Simulation summary

[rSCAN] Cu3Au-type Pt₃Pb: electronic density of states near the Fermi level (within about 0.4 eV) = 0.319 states/eV per atom
[HSE12] tetragonal AgCuGa₄ in P4/mmm, Mg_Ag center, 1 out of 4: electronic density of states near the Fermi level (within about 0.4 eV) = 0.246 states/eV per atom
[r2SCAN] tetragonal La₂FeGaC in P4/mmm: electronic density of states near the Fermi level (within about 0.4 eV) = 0.742 states/eV per atom, spin polarization around the Fermi energy = -4.71 %, GH = 35.51 GPa, E_Hill = 88.21 GPa, elastic stiffness c11 = 142.8 GPa, elastic stiffness c12 = 26.42 GPa
[LDA] trigonal TiSnTaSe₆ in P3m1, Al_Sn center, 1 out of 4: electronic density of states near the Fermi level (within about 0.4 eV) = 0.412 states/eV per atom
[HSE06] cubic Laves phase TaCr₂, Ir_Cr center, 1 out of 16: electronic density of states near the Fermi level (within about 0.4 eV) = 0.718 states/eV per atom
[r2SCAN+SOC] Mg3Ag2Ga9 in C2/m, Cu substituting for Ag, 1 in 4: electronic density of states near the Fermi level (within about 0.4 eV) = 0.262 states/eV per atom
[HSE06] tetragonal Pd₂CuAl₄ in P4/mmm, Ge_Al center, 1 out of 16: electronic density of states near the Fermi level (within about 0.4 eV) = 0.245 states/eV per atom
[HSE12] orthorhombic La₂CuO₄ in Cmce, Sc_La center, 1 out of 8: electronic density of states near the Fermi level (within about 0.4 eV) = 0.104 states/eV per atom
[HSE06] Zr3AlO in Cmcm, neutral O vacancy, 30-atom cell: electronic density of states near the Fermi level (within about 0.4 eV) = 0.493 states/eV per atom
[LAK] tetragonal MgCoGe in P4/nmm, Ir_Co center, 1 out of 8: electronic density of states near the Fermi level (within about 0.4 eV) = 0.434 states/eV per atom
[HSE06] hexagonal ZrNi₃Ge₂ in P6₃/mmc: electronic density of states near the Fermi level (within about 0.4 eV) = 0.452 states/eV per atom
[r2SCAN+SOC] hexagonal YZnGa in P6₃mc, Cu_Zn center, 1 out of 8: electronic density of states near the Fermi level (within about 0.4 eV) = 0.269 states/eV per atom